DD-r2SCANH with spin-orbit coupling predicts that Ba2ZnTeO6 (Fm-3m, #225) has an energy by which the lowest direct gap exceeds the band gap with the DD-r2SCANH functional of 0.00 eV.
DD-RSH-CAM with spin-orbit coupling predicts that AgGaTeSe (Pna21, #33) has a computed energy gap of 1.61 eV.
HSE06 hybrid DFT gives InAl2P3 (Imm2, #44) a computed minimum direct energy gap of 2.32 eV.
DFT (PBEsol) gives LaCuSb2 (P4/nmm) a formation energy from the elements of -0.76 eV per atom.
HSE06 hybrid DFT gives AgScSe2 (R-3m, #166) a magnetic moment per atom of 0.00 Bohr magnetons per atom.
strained cells' stresses (r2SCAN) gives YHTe (P-6m2, #187) (temperature: 300, bands: hse06, carriers: electrons, doping: 19) a P-wave modulus M as provided to AMSET of 146 GPa.
r2SCAN meta-GGA predicts that Sc2WO6 (P321, #150) has an electronic dielectric permittivity εel (r2SCAN meta-GGA) of 4.89.
r2SCAN meta-GGA predicts that antifluorite K2PtCl6 (Fm-3m, #225) has a formation energy from the elements of -1.46 eV per atom. Experimentally, it has a formation enthalpy of -1229.3 kJ/mol (298 K).
HSE06 hybrid DFT predicts that Cs2TeI2Cl4 (I4/mmm, #139) has a computed energy gap of 2.20 eV.
Boltzmann equation in PET-MAD (on a structure that the potential relaxed and DFT didn't) gives alpha-PbO2-type MgF2 (temperature: 300) a mean LTC at room temperature (phonon Boltzmann equation, machine-learned force field) of 15.30 W/m-K, a lattice thermal conductivity (LTC) along the highest-LTC direction, MLFF-based BTE, 300 K of 17.70 W/m-K, a lattice thermal conductivity along the least conductive direction at room temperature (BTE, machine-learned potential) of 12.9 W/m-K, a ratio of κL along the most conductive direction to that along the least conductive at room temperature (Boltzmann transport, ML interatomic potential) of 1.37, an average lattice thermal conductivity without isotope scattering at room temperature from the Boltzmann transport equation with a machine-learned interatomic potential of 15.50 W/m-K and a mean relative phonon linewidth at room temperature (BTE, machine-learning potential) of 1.1 %. Measurements on MgF2 (P42/mnm) find a thermal conductivity of 15 W/(m K) (293 K).
r2SCAN, without spin-orbit coupling gives K2NaCu3P2 (R-3m, #166) a CBM effective mass of 0.45 m0.
r2SCAN meta-GGA predicts that La2MgRu3 (R-3m, #166) has a density of 8.39 g/cm³ and a density of states at the Fermi level of 0.57 per eV per atom.
Boltzmann equation in r2SCAN+D4 gives AlSiSe3 (P-31m, #162) (temperature: 300) an average lattice thermal conductivity at room temperature from the Boltzmann transport equation with r2SCAN of 7.71 W/m-K, a smallest principal value of the lattice thermal conductivity tensor at room temperature from the Boltzmann transport equation with r²SCAN of 1.35 W/m-K and a ratio of coherence conductivity κc to total lattice thermal conductivity κL at room temperature (BTE with the r2SCAN functional) of 3 %.
HSE06 hybrid DFT predicts that RbInMo2O8 (P-3, #147) has a computed energy gap of 5.65 eV.
the Wannier-Mott model (on r2SCAN's masses and permittivity) gives ordered W0.75Mo0.25Te2 (P-6m2, #187) an effective Bohr radius of the Mott-Wannier exciton of 19.6 Å and an Eb (Wannier-Mott) of 0.027 eV.
r2SCAN+rVV10 gives Cs2SnCl4 (I4/mmm, #139) a computed EP at the smallest direct gap of 3.66 eV.